DFT results

At the r2SCAN level, tetragonal Rh₂MnSc (space group P4/mmm) shows a rigidity modulus of 75 GPa and a Young's modulus of elasticity of 194 GPa.

According to r2SCAN, orthorhombic AlCoSc (space group Cmcm) has a rigidity modulus of 66 GPa and a Young's modulus of elasticity of 165 GPa.

At the r2SCAN+rVV10 level, eulytine (bismuth orthosilicate) shows a rigidity modulus of 58 GPa and a Young's modulus of elasticity of 137 GPa.

According to r2SCAN+rVV10, VBO4 (space group I-4) has a rigidity modulus of 26 GPa and a Young's modulus of elasticity of 55 GPa.

According to r2SCAN, cubic MoZr₃N₄ (space group Pm3̄m) has a rigidity modulus of 142 GPa and a Young's modulus of elasticity of 361 GPa.

According to r2SCAN+rVV10, rhombohedral Ge₃Te₄ (space group R3̄m) has a rigidity modulus of 8 GPa and a Young's modulus of elasticity of 24 GPa.

According to r2SCAN, tetragonal Nb₄AcO₆ (space group P4/mmm) has a rigidity modulus of 121 GPa and a Young's modulus of elasticity of 307 GPa.

At the r2SCAN level, rhombohedral scandium carbodiimide (space group R3̄c) shows a rigidity modulus of 31.6 GPa and a Young's modulus of elasticity of 85 GPa.

According to PBEsol, Zr3Fe (space group Cmcm) has a rigidity modulus of 38 GPa and a Young's modulus of elasticity of 102 GPa.

According to r2SCAN, chalcopyrite LiInSe2 (space group I-42d) has a rigidity modulus of 15 GPa and a Young's modulus of elasticity of 39 GPa.

According to r2SCAN, orthorhombic Ga₂Sr₂O₅ (space group Pbca) has a rigidity modulus of 45 GPa and a Young's modulus of elasticity of 113 GPa.

At the r2SCAN+U level, monoclinic nickel metasilicate (space group C2/c) shows a rigidity modulus of 61 GPa and a Young's modulus of elasticity of 157 GPa.

According to r2SCAN, YCu3Cr4O12 (space group Im-3) has a rigidity modulus of 127 GPa and a Young's modulus of elasticity of 322 GPa.

At the r2SCAN level, cubic Ga₈As₇N (space group F4̄3m) shows a rigidity modulus of 47 GPa and a Young's modulus of elasticity of 117.3 GPa.

According to r2SCAN, triclinic InLi₄F₇ (space group P1̄) has a rigidity modulus of 17 GPa and a Young's modulus of elasticity of 43 GPa.

According to r2SCAN+rVV10, trigonal Ga₂Mg₂Se₅ (space group P3̄m1) has a rigidity modulus of 23 GPa and a Young's modulus of elasticity of 57 GPa.

According to r2SCAN, Er2RuIr3 (space group P63/mmc) has a rigidity modulus of 80 GPa and a Young's modulus of elasticity of 212 GPa.

At the r2SCAN level, tetragonal SnBeP₂ (space group I4̄2d) shows a rigidity modulus of 55 GPa and a Young's modulus of elasticity of 134 GPa.

According to r2SCAN, rhombohedral Tl₆TeO₁₂ (space group R3̄) has a rigidity modulus of 43 GPa and a Young's modulus of elasticity of 117 GPa.

According to r2SCAN, Sc7In3N2 (space group Cmmm) has a rigidity modulus of 68 GPa and a Young's modulus of elasticity of 165 GPa.

At the r2SCAN level, La3BeCrS7 (space group P63) shows a rigidity modulus of 32 GPa and a Young's modulus of elasticity of 82 GPa.

At the r2SCAN level, rhombohedral MoYN₃ (space group R3c) shows a rigidity modulus of 36 GPa and a Young's modulus of elasticity of 100 GPa.

At the r2SCAN level, orthorhombic Sc₃P₂ (space group Pnma) (treated as non-magnetic) shows a rigidity modulus of 63.5 GPa and a Young's modulus of elasticity of 157 GPa.

At the r2SCAN level, orthorhombic Ag₃Sb (space group Pmmn) shows a rigidity modulus of 19 GPa and a Young's modulus of elasticity of 53 GPa.